{"formula": "ScMgCu", "sg": "P-62m", "xc": "DFT-r2SCAN", "optical dielectric constant (real part, 633 nm)": -11, "imaginary permittivity ε″ at 633 nm": 13}
{"formula": "monoclinic Ir1 La3 Rh1", "sg": "#12", "xc": "DFT-r2SCAN", "optical dielectric constant (real part, 633 nm)": 3.5, "imaginary permittivity ε″ at 633 nm": 15}
{"formula": "tetragonal Cu2 Ga1 Mn1 S4", "sg": "#121", "xc": "DFT-r2SCAN", "optical dielectric constant (real part, 633 nm)": 4.6, "imaginary permittivity ε″ at 633 nm": 0.56}
{"formula": "RhIrZn4Si2", "sg": "P-6m2", "xc": "DFT-r2SCAN", "optical dielectric constant (real part, 633 nm)": 3.8, "imaginary permittivity ε″ at 633 nm": 11}
{"formula": "monoclinic Bi1 Sn1", "sg": "#12", "xc": "r²SCAN+rVV10", "optical dielectric constant (real part, 633 nm)": -33, "imaginary permittivity ε″ at 633 nm": 17}
{"formula": "Zn5Ga8Al", "sg": "I-4", "xc": "DFT-r2SCAN", "optical dielectric constant (real part, 633 nm)": -40, "imaginary permittivity ε″ at 633 nm": 43}
{"formula": "orthorhombic C2 Fe2 La1", "sg": "#70", "xc": "DFT-r2SCAN", "optical dielectric constant (real part, 633 nm)": 2.6, "imaginary permittivity ε″ at 633 nm": 19}
{"formula": "rhombohedral Ga1 La1 N1", "sg": "#166", "xc": "DFT-r2SCAN", "optical dielectric constant (real part, 633 nm)": 13, "imaginary permittivity ε″ at 633 nm": 7.6}
{"formula": "tetragonal Hf2 N1 Sn2 Y2", "sg": "#139", "xc": "DFT-r2SCAN", "optical dielectric constant (real part, 633 nm)": 4.6, "imaginary permittivity ε″ at 633 nm": 16}
{"formula": "orthorhombic Ba2 Ge1 Zn5", "sg": "#63", "xc": "DFT-r2SCAN", "optical dielectric constant (real part, 633 nm)": -8.8, "imaginary permittivity ε″ at 633 nm": 21}
{"formula": "orthorhombic Ga1 Ge1 N1 Y4", "sg": "#63", "xc": "DFT-r2SCAN", "optical dielectric constant (real part, 633 nm)": 0.20, "imaginary permittivity ε″ at 633 nm": 15}
{"formula": "BaMg9Al3", "sg": "C2/m", "xc": "DFT-r2SCAN", "optical dielectric constant (real part, 633 nm)": -24, "imaginary permittivity ε″ at 633 nm": 22}